DFT results

Q: What does r2SCAN meta-GGA give for a NiRhB(100) slab (Pnma) (nonmagnetic calculation)?
A: The vacuum work function is 5.0 eV.

Q: What does r2SCAN meta-GGA give for the (100) surface of Mn5Co6Ga (Cmmm)?
A: The vacuum work function is 4.5 eV.